Calculated properties

According to hybrid DFT (HSE06), Au2AlGaGe2Se8 in C2 has an energy of mixing from AuGaGeSe4 and AuAlGeSe4 in the I-4 structure of 0.091 meV/atom.